Calculated properties

Crystal, Symmetry, System, Theory, Average volume per atom [Å³ per atom]
SnSi3C4, P-43m, -0.8% [111] uniaxial strain, DFT-LDA, 11.3